DFT results

PBEsol predicts that AlSb in F-43m has an electron band mass of 0.31 m₀. Experiment gives it an electron mass of 0.29 m_e (conductivity, X minima).